r²SCAN gives a Ga atom (bonded to 5 O at 1.82 to 2.26 Å) in amorphous In-Ga-O with In:Ga = 1:5 (defect-free, quenched sample 7) (remark: such values missed their lab check; a learned potential made the glass) a quadrupole coupling C_Q of ⁷¹Ga of 28.6 MHz and a field-gradient asymmetry η of 0.24.

r²SCAN predicts that a Ga atom (bonded to 4 O; to 5 O without the defect; 2.27 Å from the defect) at an O vacancy holding one H (charge +1; as H on metal; the missing O was bonded to 3 Ga; nearest metals Ga at 1.8 Å, Ga at 2.2 Å, Ga at 2.3 Å, Ga at 3.1 Å and Ga at 3.6 Å) in Ga₂O₃ with an amorphous structure (remark: such values missed their lab check; a learned potential made the glass) has a quadrupole coupling C_Q of ⁷¹Ga of 18.4 MHz and a field-gradient asymmetry η of 0.62.

HSE06 on r2SCAN geometries gives a Ga atom (bonded to 4 O; 2.15 Å from the defect) at an O vacancy (charge +2; the missing O was bonded to 2 Ga and 1 Zn; nearest metals Ga at 2.1 Å, Ga at 2.5 Å, Zn at 2.6 Å, Ga at 2.9 Å and Ga at 3.3 Å) in amorphous Ga-Zn-O with Ga:Zn = 5:1 (remark: such values missed their lab check; a learned potential made the glass; includes a lasting rearrangement of the glass) a quadrupole coupling C_Q of ⁷¹Ga of -8.6 MHz.

r²SCAN predicts that a Ga atom (bonded to 4 O at 1.79 to 1.94 Å) in amorphous Ga-Zn-O with Ga:Zn = 1:1 (defect-free, quenched sample 6) (remark: such values missed their lab check; a learned potential made the glass) has a quadrupole coupling C_Q of ⁷¹Ga of 17.4 MHz and a field-gradient asymmetry η of 0.70.

HSE06 on r2SCAN geometries predicts that a Ga atom (bonded to 4 O at 1.81 to 1.94 Å) in amorphous Ga-Zn oxide (Ga:Zn = 2:1) (defect-free, quenched sample 3) (remark: such values missed their lab check; a learned potential made the glass) has a quadrupole coupling C_Q of ⁷¹Ga of 16.5 MHz.

r²SCAN predicts that a Ga atom (neighbours O at 1.85, 1.89 and 1.94 Å; H at 1.56 Å; nearest metal In at 3.02 Å; 1.56 Å from the defect) at an O vacancy holding one H (charge +1; as H on metal; the missing O was bonded to 3 Ga; nearest metals Ga at 1.6 Å, Ga at 2.8 Å, Ga at 2.9 Å, In at 3.1 Å and Ga at 3.5 Å) in amorphous In-Ga oxide (In:Ga = 1:2) (remark: such values missed their lab check; a learned potential made the glass) has a quadrupole coupling C_Q of ⁷¹Ga of 30.0 MHz and a field-gradient asymmetry η of 0.73.

HSE06 on r2SCAN geometries gives a Ga atom (bonded to 5 O at 1.84 to 2.11 Å) in a-InGaZnO (In:Ga:Zn = 2:3:1) (defect-free, quenched sample 5) (remark: such values missed their lab check; a learned potential made the glass; the sign means little, as η is near 1) a quadrupole coupling C_Q of ⁷¹Ga of 6.3 MHz.

HSE06 on r2SCAN geometries gives a Ga atom (bonded to 4 O; 3.33 Å from the defect) at an O vacancy (charge 0; the missing O was bonded to 1 In and 2 Ga; nearest metals Ga at 1.5 Å, Ga at 1.7 Å, In at 2.7 Å, Ga at 3.3 Å and Zn at 3.6 Å) in a-InGaZnO (In:Ga:Zn = 3:2:1) (remark: such values missed their lab check; a learned potential made the glass) a quadrupole coupling C_Q of ⁷¹Ga of -9.9 MHz.

LAK on r2SCAN geometries predicts that a Ga atom (bonded to 5 O; 3.34 Å from the defect) at interstitial H (charge -1; as H on metal; nearest metals In at 1.9 Å, In at 1.9 Å, Ga at 2.6 Å, In at 3.2 Å and Ga at 3.3 Å) in amorphous In-Ga-O with In:Ga = 2:1 (remark: such values missed their lab check; a learned potential made the glass; usually not the lowest form at this charge; includes a lasting rearrangement of the glass) has a quadrupole coupling C_Q of ⁷¹Ga of -23.6 MHz.